We ran BEEF-vdW on rev-vdW-DF2 geometries on an ordered monolayer of the amine C4H11N (R-NH2 → RNH2*, R = butyl) on (001) face of bare monoclinic HfO2 (packing density 2.53 molecules/nm², 2 per supercell) (remark: not checked against measurements; includes a rearrangement of the surface) and found that its energy of reaction per attached molecule starting from the unfunctionalised substrate and the gas (negative if downhill) is -1.59 eV.